Calculated properties

crystal	space group	functional	remark	formation energy [eV/atom]
WRuCu2Al6	Amm2	r2SCAN+SOC	doubtful: it includes the strain energy of another functional's geometry	-0.2